Q: What does r2SCAN meta-GGA give for HfTi₂Ta [P4/mmm] (remark: The state that began with all its spins parallel has lost its moments, and lies 83 meV per spin above this order in r2SCAN, which is far less than parallel spins do in the model. So its spins don't follow the model, and none of these values can be relied on)?
A: The slowest magnon speed is 33 km/s.

Task: estimate the r2SCAN meta-GGA result for Sr₂MnN₃ [Cmce].
Answer: slowest magnon speed 4.9 km/s

Q: What does r2SCAN meta-GGA give for WFe₃Al₂ [P4/mmm]?
A: The slowest magnon speed is 69 km/s.

Q: What does r2SCAN meta-GGA give for HfMoCr [Imma] (remark: The state that began with all its spins parallel has lost its moments, and lies 49 meV per spin above this order in r2SCAN, which is far less than parallel spins do in the model. So its spins don't follow the model, and none of these values can be relied on)?
A: The slowest magnon speed is 74 km/s.

Q: What does r2SCAN meta-GGA give for MgTi2MnIr2Al2 [P-4m2]?
A: The slowest magnon speed is 18 km/s.

Task: estimate the r2SCAN meta-GGA result for VZn₂ [I4/mmm] (remark: The state that began with all its spins parallel has lost its moments, and lies 141 meV per spin above this order in r2SCAN, which is far less than parallel spins do in the model. So its spins don't follow the model, and none of these values can be relied on).
Answer: slowest magnon speed 58 km/s